MgYNi2Si2 (P-3m1) | GGA-PBEsol | DOS within ~0.2 eV of E_F 0.521 states/eV per atom
Pd5Sn (Cmmm), (100) face, 8.0 Å thin film | HISS | DOS within ~0.2 eV of E_F 0.319 states/eV per atom
Gd2AgZn (P4/mmm), (110) face, 5.1 Å thin film | r²SCAN | DOS within ~0.2 eV of E_F 0.915 states/eV per atom | spin polarisation near the Fermi level 31.84 % | maximum local spin moment 7.484 μB
Y5Pd4In (P4/mmm) | rMS-RPBEl | DOS within ~0.2 eV of E_F 0.553 states/eV per atom
Ti2MoFe (P4/mmm), (110) surface, 4.3 Å film | r²SCAN | DOS within ~0.2 eV of E_F 1.045 states/eV per atom
Sc2Ge (P4/nmm) | rev-vdW-DF2 | DOS within ~0.2 eV of E_F 0.796 states/eV per atom
LaScRhSi2 (I-4m2) | r²SCAN+SOC | DOS within ~0.2 eV of E_F 0.484 states/eV per atom
SnSi4C (Imm2) | GGA-PBEsol | DOS within ~0.2 eV of E_F 0.243 states/eV per atom
SrPtZn (Pnma), (010) face, 4.4 Å thin film | r²SCAN | DOS within ~0.2 eV of E_F 0.246 states/eV per atom
Ag2Cu (P4/nmm), (110) surface, 8.0 Å film | GGA-PBEsol | DOS within ~0.2 eV of E_F 0.295 states/eV per atom
Pt2Ag, film with its surfaces parallel to the (11-20) planes, approx. thickness: 12 Å, orientation: {110} (parent cubic basis), substitution: Au for outermost Ag | optPBE-vdW | DOS within ~0.2 eV of E_F 1.168 states/eV per atom
Hf2CoNi6 (C2/m), (001) face, 5.9 Å thin film | r²SCAN | DOS within ~0.2 eV of E_F 0.980 states/eV per atom | spin polarisation near the Fermi level -47.38 % | maximum local spin moment 1.515 μB
Ti4Ru5Al (P4/mmm) | r²SCAN+SOC | DOS within ~0.2 eV of E_F 0.245 states/eV per atom
YNi2B2C (I4/mmm), (100) face, 5.3 Å thin film | GGA-PBEsol | DOS within ~0.2 eV of E_F 0.507 states/eV per atom
MnCo3Ga2 (Cmmm), (010) face, 11.9 Å thin film | GGA-PBEsol | DOS within ~0.2 eV of E_F 0.661 states/eV per atom | spin polarisation near the Fermi level 30.64 % | maximum local spin moment 2.614 μB
Sc3AuGa2 (P4/mmm) | rev-vdW-DF2 (remark: doubtful) | DOS within ~0.2 eV of E_F 0.836 states/eV per atom
AuSnBi2 (Pmmn), (100) surface, 3.9 Å film | HSE (remark: doubtful) | DOS within ~0.2 eV of E_F 0.398 states/eV per atom
NiAuZn3 (P2_1/m), (010) face, 5.5 Å thin film | r²SCAN (remark: doubtful) | DOS within ~0.2 eV of E_F 0.341 states/eV per atom
SrMgAg2Zn2 (P-3m1), (11-20) face, 9.0 Å thin film | BEEF-vdW (remark: doubtful) | DOS within ~0.2 eV of E_F 0.525 states/eV per atom
YRh2As2 (P4/nmm), (100) surface, 4.2 Å film | r²SCAN+SOC | DOS within ~0.2 eV of E_F 0.761 states/eV per atom
BaAu (Pnma), (100) face, 8.3 Å thin film | GGA-PBEsol | DOS within ~0.2 eV of E_F 0.779 states/eV per atom
CaRhP (I4_1md) | MVS | DOS within ~0.2 eV of E_F 0.433 states/eV per atom
Mg2PdSn2 (I4_1/amd), (001) face, 19.6 Å thin film | vdW-DF2 | DOS within ~0.2 eV of E_F 0.365 states/eV per atom
V3Rh7, (100) film, about 13 Å thick ({110} on the underlying cubic axes), with Co for the outermost Rh | GGA-PBEsol (remark: doubtful) | DOS within ~0.2 eV of E_F 0.946 states/eV per atom | spin polarisation near the Fermi level -16.47 % | maximum local spin moment 1.228 μB